DFT results

formula; system; theory; remark; result
first-order saddle point for S diffusion into the ferromagnetic Ni(100) surface; areal density 1.8 S nm⁻², hop between the lowest-energy on-surface site and the lowest-energy site 2.15–4.3 Å beneath the surface; rev-vdW-DF2; the saddle leads to a state with a displaced host atom; "height of S relative to the top atomic plane of the clean surface -2.36 angstrom; shortest d(S–Ni) 2.05 angstrom; q_Bader(S) -0.48 e; slab magnetic moment change -2.1 Bohr magnetons"
sulfur atom adsorbed on the Ni/Si termination of NiSi(010); axis convention b < a < c, θ(S) = 1.7 nm⁻², most favourable site; rev-vdW-DF2; -; "height of S relative to the top atomic plane of the clean surface 1.41 angstrom; shortest d(S–Si) 2.24 angstrom; shortest d(S–Ni) 2.37 angstrom; q_Bader(S) -1.02 e"